{"compound": "Zn4SeS3", "space_group": "P-43m", "system": "interstitial Mn, an ordered alloy", "method": "DFT (r2SCAN)", "distance from the Mn atom to its nearest neighbour, S (charge +2) [Å]": 2.37, "distance from the Mn atom to its nearest neighbour, S (charge +1) [Å]": 2.31, "distance from the Mn atom to its nearest neighbour, S (charge 0) [Å]": 2.24, "distance from the Mn atom to its nearest neighbour, S (charge -1) [Å]": 2.38}